[MACE-MPA-0+D3(BJ) (machine-learned potential)] monoclinic AlGaO3: formation energy from the elements = -2.6 eV atom⁻¹
[DFT-PBE] CdZnSeTe (space group P3m1), vanadium atom occupying a zinc lattice site (next to 1 Se and 3 Te), site fraction 1/8: unit-cell parameter a = 4.371 Å, c-axis lattice parameter = 14.36 Å, average nearest-neighbor distance at the 4-coordinate dopant site = 2.644 Å, relative change in volume per atom = 0.696 %
[PBE+D3(BJ)] bismuth tellurium chloride (BiTeCl) (space group P63mc): unit-cell parameter a = 4.244 Å, c-axis lattice parameter = 12.46 Å, density = 6.357 g/cm³, average nearest-neighbour interatomic distance = 2.990 Å, average spacing between adjacent layers = 6.229 Å; vs experiment: a = 4.241 Å
[HSE06@PBE] lithium nitride hydride (Li4NH) (space group I41/a): calculated E_g = 3.2 eV